GdKS$_2$(11$\bar{2}$0) slab (No. 166), 8.1 Å film by HISS -> total magnetic moment per atom 1.75 μ_B/atom
MnOF2 (P21/c), (010) surface, 9.8 Å film by HSE06 -> CBM depth below vacuum 5.85 eV
Au4GeBi2 (P21/m), neutral Au-on-Bi antisite (next to 6 Au and 1 Ge), 28-atom cell, from the pure elements by PBEsol -> E$_{form}$ 0.58 eV
η-Fe$_5$Si$_3$, molybdenum on the iron site (15-fold site), 1 in 20 by LDA (remark: doubtful: the cells may differ in a second way, such as a distortion that only some of them made, so their differences needn't come from the stated change) -> DOS within ~0.4 eV of E$_F$ 1.008 states/eV per atom, spin polarization near E$_F$ -30.89 %, total spin magnetic moment of the cell 26.8 μB, maximum spin magnetic moment on a single atom 2.315 μB